Computed values

| formula | space group | case | theory | remark | surface energy σ [J/m²] |
|---|---|---|---|---|---|
| trigonal Ti$_{2}$HfN$_{3}$ | P-3m1 | (10-10)-oriented surface, 10.6 Å thick film | SCAN | doubtful: it includes the strain energy of another functional's geometry | 2.70 |
| Ti5NbN6 | C2/m | (100) surface, 13.5 Å film | r2SCAN meta-GGA | doubtful: it includes the strain energy of another functional's geometry | 2.84 |
| MnP-type IrSi | Pnma | (100) surface, 5.6 Å film | DFT (PBE) | - | 2.47 |
| trigonal Sn$_{6}$CuAu$_{5}$ | P-3m1 | (10-10)-oriented surface, 3.8 Å thick film | optB88-vdW | doubtful: it includes the strain energy of another functional's geometry | 0.75 |